| crystal | case | theory | remark | E_int at R = 1 Å [eV] | E_int at R = 1.1 Å [eV] | E_int at R = 1.2 Å [eV] | E_int at R = 1.3 Å [eV] | E_int at R = 1.4 Å [eV] | E_int at R = 1.5 Å [eV] |
|---|---|---|---|---|---|---|---|---|---|
| isolated neutral Sc–Pt atom pair | lowest electronic state found, relative to the separated-atom limit | scalar-relativistic r2SCAN | not checked against measurements; lacks spin-orbit coupling, which matters here | 141.5 | 85.78 | 51.29 | 29.68 | 16.04 | 7.364 |